DFT results

With r2SCAN ΔSCF on r2SCAN+rVV10 geometries, we obtain for a C atom (in C5H5Zr; bonded to H, 2 C and Zr; one of 5 alike) of the adsorbed product of the step O-H* + (O)2Zr(C5H5)(NMe2)* → (O)3Zr(C5H5)* + HNMe2 (earlier: ZrCp(NMe2)3 binds at O-H and loses NMe2 as HNMe2, then the grafted group loses NMe2 as HNMe2 to another O-H) on SiO₂ (amorphous, 4.1 surface OH per nm²) (θ = 0.69 nm⁻²) (remark: not checked against measurements; one small patch, and a learned potential made the glass; the surface is metastable, as it has a lower form; the product may have lower forms) a core-level C 1s binding-energy shift (relative to C bonded to H, 2 C and Zr in gaseous ZrCp(NMe2)3) of 0.71 eV, an initial-state part of the C 1s shift (relative to C bonded to H, 2 C and Zr in gaseous ZrCp(NMe2)3) of 1.08 eV and a final-state (screening) part of the C 1s shift (relative to C bonded to H, 2 C and Zr in gaseous ZrCp(NMe2)3) of -0.37 eV.
With HSE06, we obtain for a substitutional Zn impurity at the Ga site in corundum-type gallium sesquioxide (q = +1, spin state 2S = 2) a distance from Zn to O (the 2 nearest O) of 1.96 Å, a stretching force constant between Zn and O (the 2 nearest O) of 5.8 eV/Å², a distance from Zn to O (the 3rd nearest O) of 1.96 Å, a stretching force constant between Zn and O (the 3rd nearest O) of 7.3 eV/Å², a distance from Zn to O (the 4th nearest O) of 2.06 Å and a stretching force constant between Zn and O (the 4th nearest O) of 2.9 eV/Å².
Calculations on the dissociation step *SiFCH₃ → *CH₃ + *SiF on the (110) facet of CoSi₂ terminated by both Co and Si with harmonic transition-state theory on RPBE//rev-vdW-DF2 yield a log10 of the forward rate constant in s⁻¹ (200 °C) of 2.1, a log10 of the forward rate constant in s⁻¹ (300 °C) of 3.9, a log10 of the forward rate constant in s⁻¹ (400 °C) of 5.1 and a log10 of the backward rate constant in s⁻¹ (300 °C, per site at unit coverages) of 3.2.
Calculations on a substitutional Rh impurity at the Hf site in hafnium zirconate [Pc, #7] (spin-polarized, total moment 0 μB at charge state -1 and 1 μB at charge state -2) with r²SCAN (remark: the host also self-traps holes; such energies were too low in their lab check) yield a vertical emission energy if radiative (hole capture at charge -2) of 1.60 eV and a vertical photoionization energy (hole release from charge -1) of 4.18 eV.